crystal & symmetry & case & theory & result \\
\hline
SnSi3CGe3 & No. 38 & (010) surface, 20.6 Å film & DFT-HSE06 & theoretical band gap 0.0 eV \\
Ru4MoHf5 & No. 123 & - & PET-OMat-S (machine-learned potential) & Voigt–Reuss–Hill shear modulus 85.16 GPa; VRH-averaged elastic modulus E 221.7 GPa; stiffness matrix element C11 338.6 GPa; stiffness matrix element C12 116.0 GPa; stiffness matrix element C13 107.7 GPa; stiffness matrix element C33 335.6 GPa \\